- BaCuAs [P63/mmc], hole transport: r2SCAN+SOC (remark: The undoped crystal's own electrons and holes change the coefficient by 10 μV/K or more up to 10²⁰ per cm³ at 300 K, up to 10²⁰ at 600 K and up to 10²⁰ at 900 K, and the second set's often at heavier doping and lower temperature too. Those values, of which some even have their sign reversed, hang on the overlap, and on giving electrons and holes the same relaxation time. r2SCAN can close a real gap. HSE06 gives these bands a gap of 0.10 eV) absolute Seebeck coefficient S(T = 900 K) at doping level N = 1e+18 cm⁻³ 9 uV/K
- YAg2ScO4 [P-3m1], n-type carriers: r2SCAN+SOC absolute Seebeck coefficient S(T = 900 K) at doping level N = 1e+21 cm⁻³ -88 uV/K